Q: What does r²SCAN give for an In atom (bonded to 5 O; 3.81 Å from the defect) at an O vacancy (charge 0; the missing O was bonded to 2 In and 2 Ga; nearest metals Ga at 1.8 Å, In at 1.9 Å, Ga at 2.4 Å, In at 2.6 Å and Ga at 3.4 Å) in amorphous InGaZnO4 of low density (5.53 g/cm³) (remark: such values missed their lab check, which had only other elements; a learned potential made the glass)?
A: The quadrupole coupling constant C_Q of ¹¹⁵In is -223 MHz and the asymmetry parameter η of the electric field gradient tensor is 0.56.

Q: What does r²SCAN give for an In atom (bonded to 6 O; 3.85 Å from the defect) at an O vacancy with one H 3.0 Å away (charge -1; as H on metal; the missing O was bonded to 1 In and 2 Zn; the metals nearest to the vacant site are In at 1.5 Å, Zn at 1.7 Å, Zn at 2.6 Å, Ga at 3.1 Å and Zn at 3.1 Å) in In-Ga-Zn oxide (amorphous, 1:1:4 metal atomic ratio) (remark: such values missed their lab check, which had only other elements; a learned potential made the glass; metals trap two of the electrons, and in HSE06 such forms are almost never as stable as charge +1)?
A: The quadrupole coupling constant C_Q of ¹¹⁵In is 236 MHz and the asymmetry parameter η of the electric field gradient tensor is 0.80.

Q: What does HSE06 on r2SCAN geometries give for an In atom (bonded to 5 O; 2.84 Å from the defect) at interstitial H (charge -1; as H on metal; nearest metals In at 1.8 Å, In at 2.2 Å, In at 2.8 Å, In at 3.0 Å and In at 3.3 Å) in a-In-Zn-O (cation ratio In:Zn = 5:1) (remark: such values missed their lab check, which had only other elements; a learned potential made the glass; the structure isn't a minimum in HSE06; usually not the lowest form at this charge)?
A: The quadrupole coupling constant C_Q of ¹¹⁵In is 280 MHz.

Q: What does HSE06 on r2SCAN geometries give for an In atom (with a share of the trapped electrons; neighbours O at 2.11, 2.14, 2.20 and 2.38 Å; nearest metal Ga at 2.75 Å; 5.27 Å from the defect) at interstitial H (charge -1; as a hydroxyl; nearest metals Zn at 2.4 Å, Zn at 2.4 Å, Zn at 2.4 Å, Ga at 2.6 Å and In at 2.7 Å) in In-Ga-Zn oxide (amorphous, 5:1:6 metal atomic ratio) (remark: such values missed their lab check, which had only other elements; a learned potential made the glass; it may ionize in a larger cell; metals trap two of the electrons, and in HSE06 such forms are almost never as stable as charge +1; includes a lasting rearrangement of the glass)?
A: The quadrupole coupling constant C_Q of ¹¹⁵In is 88 MHz and the asymmetry parameter η of the electric field gradient tensor is 0.50.

Q: What does LAK on r2SCAN geometries give for an In atom (bonded to 5 O; 2.89 Å from the defect) (the lower in coupling of 2 such) at interstitial H (charge -1; as H on metal; nearest metals In at 1.8 Å, Ga at 2.3 Å, In at 2.9 Å, In at 2.9 Å and In at 3.7 Å) in amorphous In-Ga-Zn oxide (In:Ga:Zn = 10:1:1) (remark: such values missed their lab check, which had only other elements; a learned potential made the glass; usually not the lowest form at this charge)?
A: The quadrupole coupling constant C_Q of ¹¹⁵In is -222 MHz.

Task: estimate the LAK on r2SCAN geometries result for an In atom (bonded to 4 O; to 5 O without the defect; 3.03 Å from the defect) at interstitial H (charge -1; as a hydroxyl; nearest metals In at 2.8 Å, In at 2.8 Å, In at 3.0 Å, In at 3.0 Å and In at 3.2 Å) in a-In-Ga-O (cation ratio In:Ga = 2:1) (remark: such values missed their lab check, which had only other elements; a learned potential made the glass; metals trap two of the electrons, and in HSE06 such forms are almost never as stable as charge +1; includes a lasting rearrangement of the glass).
Answer: quadrupole coupling constant C_Q of ¹¹⁵In 244 MHz

Task: estimate the LAK on r2SCAN geometries result for an In atom (bonded to 6 O; to 5 O without the defect; 3.45 Å from the defect) at an O vacancy with one H 3.8 Å away (charge -1; as H on metal; the missing O was bonded to 3 In; the metals nearest to the vacant site are In at 1.8 Å, In at 1.9 Å, In at 2.2 Å, In at 3.5 Å and In at 3.5 Å) in amorphous In2O3 (remark: such values missed their lab check, which had only other elements; a learned potential made the glass; it may ionize in a larger cell; metals trap two of the electrons, and in HSE06 such forms are almost never as stable as charge +1).
Answer: quadrupole coupling constant C_Q of ¹¹⁵In -226 MHz

Task: estimate the LAK on r2SCAN geometries result for an In atom (bonded to 6 O; 2.62 Å from the defect) at an O vacancy (charge +2; the missing O was bonded to 4 In; nearest metals In at 2.1 Å, In at 2.3 Å, In at 2.5 Å, In at 2.6 Å and In at 3.3 Å) in a-In-Zn-O (cation ratio In:Zn = 2:1) (remark: such values missed their lab check, which had only other elements; a learned potential made the glass).
Answer: quadrupole coupling constant C_Q of ¹¹⁵In -211 MHz

Q: What does LAK on r2SCAN geometries give for an In atom (bonded to 6 O; 3.52 Å from the defect) at an O vacancy (charge +2; the missing O was bonded to 1 In and 2 Ga; nearest metals Ga at 2.3 Å, Ga at 2.4 Å, In at 2.6 Å, Zn at 2.8 Å and Ga at 3.1 Å) in In-Ga-Zn oxide (amorphous, 2:3:1 metal atomic ratio) (remark: such values missed their lab check, which had only other elements; a learned potential made the glass; includes a lasting rearrangement of the glass)?
A: The quadrupole coupling constant C_Q of ¹¹⁵In is 139 MHz.

Q: What does r²SCAN give for an In atom (bonded to 6 O; 3.77 Å from the defect) at interstitial H (charge -1; as a hydroxyl; nearest metals In at 2.6 Å, In at 2.7 Å, In at 2.8 Å, Zn at 3.2 Å and In at 3.2 Å) in In-Ga-Zn oxide (amorphous, 4:1:1 metal atomic ratio) (remark: such values missed their lab check, which had only other elements; a learned potential made the glass; it may ionize in a larger cell; metals trap two of the electrons, and in HSE06 such forms are almost never as stable as charge +1)?
A: The quadrupole coupling constant C_Q of ¹¹⁵In is -158 MHz and the asymmetry parameter η of the electric field gradient tensor is 0.74.

Task: estimate the HSE06 on r2SCAN geometries result for an In atom (bonded to 4 O; 3.83 Å from the defect) at an O vacancy holding one H (charge +1; as H on metal; the missing O was bonded to 1 In and 2 Ga; nearest metals Ga at 1.6 Å, Ga at 2.8 Å, In at 2.8 Å, In at 2.9 Å and Zn at 3.2 Å) in In-Ga-Zn oxide (amorphous, 1:2:1 metal atomic ratio) (remark: such values missed their lab check, which had only other elements; a learned potential made the glass).
Answer: quadrupole coupling constant C_Q of ¹¹⁵In 214 MHz

Task: estimate the HSE06 on r2SCAN geometries result for an In atom (bonded to 6 O; 3.60 Å from the defect) at an O vacancy with one H 2.6 Å away (charge -1; as H on metal; the missing O was bonded to 3 In; the metals nearest to the vacant site are In at 1.6 Å, In at 2.2 Å, In at 2.5 Å, In at 2.8 Å and Ga at 3.0 Å) in a-In-Ga-O (cation ratio In:Ga = 3:1) (remark: such values missed their lab check, which had only other elements; a learned potential made the glass; it may ionize in a larger cell; metals trap two of the electrons, and in HSE06 such forms are almost never as stable as charge +1).
Answer: quadrupole coupling constant C_Q of ¹¹⁵In -186 MHz